First-principles data

Within r2SCAN, the Σ33 (714)[11-2] symmetric tilt grain boundary in bcc W (remark: this method missed its lab check) is found to have a grain boundary energy of 2.904 J/m² and an excess volume per area of 0.37 Å.